Q: What does hybrid DFT (HSE06) give for an O vacancy near the a-Al2O3/c-In2O3(001) (bixbyite) interface (4.7 Å from interface 1, on the bixbyite In2O3 side) (remark: one site in one model; shallow levels aren't counted)?
A: The most stable charge state for EF at the bixbyite In2O3 VBM is 2 e and the energetically favored defect charge for a Fermi energy at the bottom of the bixbyite In2O3 conduction band is 1 e.

Task: estimate the DFT (r2SCAN) result for a Ga atom (neighbours O at 1.79, 1.80 and 1.84 Å; nearest metal Zn at 2.85 Å; 1.9 Å from the defect) at an O vacancy (charge +1; the missing O was bonded to 2 In and 1 Ga; nearest metals In at 1.6 Å, Ga at 1.9 Å, Zn at 2.5 Å, In at 2.8 Å and Ga at 3.0 Å) in amorphous InGaZnO4 of low density (4.75 g/cm³) (remark: a learned potential made the glass; this form is never the stable one in HSE06).
Answer: s contribution to the local spin moment in the PAW sphere 0.021 electrons, p contribution to the atom's net spin in its projector augmented-wave (PAW) sphere 0.054 electrons and d-orbital spin population in the atom's PAW sphere 0.016 electrons

Task: estimate the transition-state theory on r²SCAN+rVV10 result for the reaction O-[C5H13O2Si]* + Hf(OtBu)4 → O-Hf(OtBu)3* + [C5H13O2Si]OtBu (Hf(OtBu)4 = tetrakis(tert-butoxo)hafnium) at a full inhibitor layer of trimethoxy(propyl)silane (bound by Si(nPr)(OMe)3 + H* → SiC5H13O2* + CH4O; 2.8 per nm²) on amorphous SiO2 with 4.1 OH/nm² (1.45 nm² slab cell, gas phase at 10 Pa) (remark: not checked against measurements; from a constrained structure, not a true saddle; one patch of a glass that a learned potential made; the final products' energy is unknown; the slab has a lower form; with estimated vibrations).
Answer: common logarithm of the net per-site reaction rate in s⁻¹ at 150 °C, competition from other reactions ignored -60.6, common logarithm of the net per-site reaction rate in s⁻¹ at 250 °C, competition from other reactions ignored -50.6 and common logarithm of the net per-site reaction rate in s⁻¹ at 350 °C, competition from other reactions ignored -43.8

Task: estimate the r²SCAN+rVV10//rev-vdW-DF2 result for SiClI3 adsorbed on Si-terminated ZrSi2(021) (axes c < a < b) (remark: the same calculation in rev-vdW-DF2 missed its lab check; some starts fell apart, so it may be short-lived).
Answer: energy of adsorption (negative = exothermic) -0.67 eV and formation energy relative to HCl(g), SiH4(g), HI(g) and H2(g) -3.53 eV

Q: What does DD-r²SCAN give for Na replacing Ga in wurtzite GaN (P63mc, No. 186) (N↑ − N↓ equivalent to 2 μB at q = 0 and 1 μB at q = -1) (remark: such values missed their lab check)?
A: The Franck–Condon shift dFC in charge state 0, from the geometry of charge state -1 is 0.54 eV, the mean number of phonons emitted (Huang–Rhys factor) on relaxing in charge state 0 from the charge -1 geometry is 13, the energy of the effective phonon mode at charge 0, 1D configuration coordinate for the 0/-1 transition is 34 meV, the Franck–Condon shift dFC in charge state -1, from the geometry of charge state 0 is 0.63 eV, the mean number of phonons emitted (Huang–Rhys factor) on relaxing in charge state -1 from the charge 0 geometry is 14 and the energy of the effective phonon mode at charge -1, 1D configuration coordinate for the 0/-1 transition is 38 meV.

Q: What does DFT (r2SCAN) give for B on Si's site next to In on Si's site in diamond cubic Si (Fd-3m) (charge -1, C3v symmetry, local vibrational mode: the only one, 2-fold degenerate)?
A: The KE(defect B)/KE(mode) is 0.79, the fraction of the mode's kinetic energy on a Si atom 2.04 Å from the defect's B atom (largest fraction among 3 such atoms) is 0.07, the kinetic energy fraction of the mode localized on the 2nd largest contributor of the 3 Si neighbors at 2.04 Å from the defect B is 0.07 and the mode KE fraction on one Si at 2.04 Å from defect B (3rd highest of 3 values) is 0.07.

Q: What does transition-state theory on rev-vdW-DF2//r²SCAN+rVV10 give for pinacolborane adsorbed on clean (100) surface of TiN (slab cell with a surface area of 1.16 nm²) (remark: not checked against measurements)?
A: The Arrhenius activation energy of molecular desorption at 250 °C is 1.38 eV, the log10 of the molecular desorption rate constant in s⁻¹ at 150 °C is 1.9, the log10 of the molecular desorption rate constant in s⁻¹ at 250 °C is 5.1, the log10 of the molecular desorption rate constant in s⁻¹ at 350 °C is 7.2 and the log10 of the molecular desorption rate constant in s⁻¹ at 450 °C is 8.7.

Task: estimate the r²SCAN-D4//ωB97X-D3(BJ) result for the gas-phase dissociative ionization e⁻ + PH2(SiMe3) → PH(SiMe3)⁺ (rearranged) + H + 2 e⁻ (remark: not checked against measurements).
Answer: thermodynamic energy threshold E_thr at 0 K 10.55 eV

Task: estimate the harmonic transition-state theory on optB88-vdW//rev-vdW-DF2 result for H2* dissociation to 2 H* on C2H5/Ru(0001) at a coverage of 5.9 C2H5/nm² (lateral cell area: 1.02 nm²) (remark: the same calculation in rev-vdW-DF2 missed its lab check on clean surfaces' barriers; a stray imaginary mode, so a lower structure may lie near; an adsorbed state may be short-lived; getting through the layer probably has a higher barrier; no saddle, as the path falls straight to the products).
Answer: log10 k_fwd (s⁻¹) at 200 °C 10.6, log10 k_fwd (s⁻¹) at 300 °C 10.6 and log10 k_fwd (s⁻¹) at 400 °C 10.6

Task: estimate the hybrid DFT (HSE06) result for nitrogen vacancy (V_N) in the vicinity of the Si3N4/Si(001) interface (at a depth of 4.3 Å in amorphous Si3N4 from interface 2, 3-fold coordinated by Si) (remark: one site in one model; one charge is only metastable; this method missed its lab check).
Answer: thermodynamic transition level ε(0/-1) relative to the Si valence band maximum 1.43 eV, depth of the (0/-1) transition level below the Si conduction band edge -0.30 eV, (0/-1) charge transition level above the VBM of amorphous Si3N4 2.96 eV and energy from the 0/-1 transition level up to the amorphous Si3N4 CBM 1.49 eV

Q: What does PBE0-D3(BJ) give for the gas-phase reaction TeH(OEt) → TeH2 + MeCHO (remark: not checked against measurements)?
A: The ΔH(298 K) of reaction is 4.8 kJ mol⁻¹ and the ΔS(298 K, 1 bar) for the reaction is 151 J/(mol K).

Q: What does ωB97M(2)//PBE0-D3(BJ) give for the gas-phase reaction LaCp2(SMe) → LaCp2 + SMe (remark: not checked against measurements)?
A: The BDE_298 is 363.8 kJ mol⁻¹.

Task: estimate the DFT (r2SCAN) result for ZrO2:Ge (Pca2₁, Ge on 6.25% of cation sites) (biaxially strained (-2%) (111) film, one Zr30Ge2O64 special quasi-random supercell, monodomain state, direction 1 the long axis and direction 3 the polar axis, with P measured from fluorite) (remark: not checked against measurements).
Answer: effective piezoelectric coefficient d33,f of a clamped film along the film normal -16.82 pm/V

Q: What does r²SCAN on HSE06 geometries give for Li replacing Hf in monoclinic HfO2 (P21/c, No. 14) (charge -2, spin 1/2, about C1 symmetry, nucleus: Hf with 7 O at 2.04 to 2.22 Å, 2.21 Å from the atom with the most spin) (remark: this charge is never the stable one)?
A: The spin density integrated over the atom's Voronoi cell is -0.012 electrons.

Q: What does PBEsol ΔSCF on r²SCAN+rVV10 geometries give for a surface Al atom (bonded to F and 4 O, and to Cl of the adsorbate; 1.7 Å below the adsorbate-free surface's top heavy atom) beside intact adsorbed AlCl3 on a-Al2O3 (7.2 F/nm²) (surface coverage 0.90 nm⁻²) (remark: its lab check passed, but had no case like this; one small patch, and a learned potential made the glass; the surface is metastable, as it has a lower form; its calibration, in a metal, may not carry over; a bond of the surface opens)?
A: The Al 2p3/2 XPS binding energy referred to the vacuum level of the surface before adsorption and calibrated to a single measured peak is 81.46 eV.

Task: estimate the harmonic transition-state theory on RPBE//rev-vdW-DF2 result for the reaction TiH(N(CH3)2)2Cl* → Ti(N(CH3)2)2Cl* + H* on Al-terminated γ-TiAl(110).
Answer: log10 k_fwd (s⁻¹) at 200 °C 10.3, log10 k_fwd (s⁻¹) at 300 °C 10.8, log10 k_fwd (s⁻¹) at 400 °C 11.2 and common logarithm of the rate constant of the back reaction in s⁻¹ per site, at 300 °C and unit coverages 9.3

Task: estimate the r²SCAN-D4/SMD//B3LYP-D4 result for the splitting of the germanium–hydrogen bond of Ge(SiH3)3–H (a cluster mimicking SiGe) by the HF2⁻ anion in water (with 3 extra water molecules treated explicitly, 1 mol L⁻¹ etchant, direct pathway involving no adduct) (remark: this method missed its lab check).
Answer: free energy of the pre-reaction complex with respect to the isolated reactants at 25 °C 29.6 kJ mol⁻¹, relative Gibbs free energy of the TS for Ge–F formation, Ge–H cleavage and H transfer at 25 °C (separated reactants = 0) 127.0 kJ mol⁻¹ and relative Gibbs energy of the post-reaction complex (25 °C, separated reactants as zero) 26.4 kJ mol⁻¹

Q: What does RPBE on r²SCAN geometries give for an excess Ru atom in non-crystalline TaC (relaxed from the largest voids, site-averaged) (remark: the same calculation in r2SCAN missed its lab check; a learned potential made the glass; the glass settled further at some sites; other atoms move most in some hops; single hops understate the barrier to diffusion)?
A: The lowest hopping barrier (single jump) is 1.27 eV and the insertion energy at the transition state of the easiest hop, with respect to bulk Ru is 1.09 eV.

Q: What does hybrid DFT (HSE06) give for the Ar interstitial in rhombohedral BaTiO3 (R3m, No. 160) (using elemental reference phases for the atomic chemical potentials) (remark: a lower state may be missing; not checked against measurements)?
A: The E_f(q = +4, EF = E_VBM) is 1.39 eV.

Q: What does r²SCAN+rVV10//rev-vdW-DF2 give for surface decomposition of SiH3F* to SiH2F* + H* on the Si termination of tetragonal-phase MoSi2(112) (remark: not checked against measurements)?
A: The reaction energy for separately adsorbed reactants and products is -1.18 eV.

Q: What does PBEsol ΔSCF on r²SCAN+rVV10 geometries give for an N atom (bonded to N and C, and to Rh of the surface) of intact adsorbed benzotriazole on bare Rh(111) (coverage 1.01 per nm²) (remark: its lab check passed, but had no case like this)?
A: The binding energy of the N 1s photoemission line (zero at the Fermi level, calibrated using one measured line) is 398.76 eV.

Task: estimate the DD-PBE0 on HSE06 geometries result for interstitial N in wurtzite AlN (P63mc) (charge +2, spin 1/2, about C1 symmetry, nucleus: Al with 4 N at 1.86 to 1.90 Å, 4.46 Å from the atom with the most spin) (remark: the isotropic part lacks core polarization).
Answer: isotropic hyperfine parameter a for ²⁷Al 5.43 MHz and b(²⁷Al) = (A∥ − A_iso)/2 0.88 MHz

Task: estimate the DFT (PBEsol) result for ZrCu2Zn (Fm-3m) (r2SCAN structure).
Answer: ρ₀λ figure of merit in the constant-mean-free-path approximation 15.1 ×10⁻¹⁶ Ω m²

Task: estimate the r²SCAN with HSE06 band edges result for Bi replacing Ga in ordered Ga0.125Al0.875N (Cm, No. 8) (chemically ordered alloy) (remark: a charge may not be stable).
Answer: lowest stable charge state -2 e

Q: What does PBEsol on r²SCAN geometries give for Ag replacing Ta in Ta4N5 (I4/m, No. 87) (rich conditions defined by equilibrium with the elemental solids or by vacancy formation energies falling to zero, other intermetallic or compound phases disregarded) (remark: not checked against measurements)?
A: The Ag impurity formation energy in the Ta-rich limit, referenced to bulk Ag is 5.58 eV and the Ag impurity formation energy in the N-rich limit, referenced to bulk Ag is 2.75 eV.

Q: What does DFT (r2SCAN) give for a pair of substitutional Ag and Cl atoms on the Cu sublattice of Cu (Fm-3m, No. 225) (periodic simulation cell of 108 sites) (remark: this method missed its lab check on indium's pairs in Cu and Ag)?
A: The E_bind for the most energetically favourable geometry found (positive if bound) is 0.117 eV.

Task: estimate the DFT (r2SCAN) result for N-vacancy defect near the interface between Al2O3 and GaN(0001) (depth 6.2 Å in GaN, interface 2 = N-polar (000-1) GaN meeting Al2O3, 4 Ga nearest neighbours) (remark: one site in one model; the same calculation in HSE06 missed its lab check).
Answer: defect transition level (+1/0) above EV of GaN 2.34 eV

Task: estimate the DFT (r2SCAN) result for an In atom (bonded to 4 O; to 5 O without the defect; 2.58 Å from the defect) at an O vacancy (charge 0; the missing O was bonded to 4 In; nearest metals In at 1.8 Å, In at 2.0 Å, In at 2.6 Å, In at 3.0 Å and In at 3.7 Å) in glassy In2O3 (remark: such values missed their lab check, which had only other elements; a learned potential made the glass; it may ionize in a larger cell).
Answer: ¹¹⁵In quadrupolar coupling constant C_Q 287 MHz and asymmetry parameter of the nuclear quadrupole interaction 0.83

Task: estimate the PBE0-D3(BJ)//ωB97X-D3(BJ) result for the gas-phase dissociative electron attachment e⁻ + YMeCl2 → YCl2⁻ + CH3 (remark: not checked against measurements).
Answer: thermodynamic energy threshold E_thr at 0 K 1.46 eV

Q: What does rev-vdW-DF2//r²SCAN+rVV10 give for the reaction Et2S2 → C2H5S* + C2H5S* (Et2S2 = diethyl disulfide) on bare Mo(110) (1.12 nm² cell) (remark: not checked against measurements)?
A: The ΔE_rxn (separated reactants → adsorbed products) is -5.26 eV.

Task: estimate the HSE06 on r²SCAN+rVV10 geometries result for the 180° domain wall on the (11-20) plane in wurtzite CdSe ((11-20) armchair IDB, εxx = εyy = +3% with z ∥ c) (remark: not checked against measurements; small changes of the gap are unreliable).
Answer: computed band gap (of a single domain, on the supercell's k-mesh) 1.37 eV, computed band gap (with the walls, on the supercell's k-mesh) 1.38 eV, ΔEv (relative to single domain) 0.02 eV and ΔE_CBM (vs. single domain) 0.02 eV

Q: What does transition-state theory on HSE06-D3(BJ)//r²SCAN+rVV10 give for the reaction HfI4 → HfI3* + I* on hydroxylated monoclinic ZrO2(-111), with 4.5 bridging OH per nm² (1.33 nm² cell, gas at 10 Pa) (remark: r2SCAN+rVV10 missed its lab check on sticking probabilities)?
A: The log10 of the backward rate constant (s⁻¹) at 250 °C is 7.5.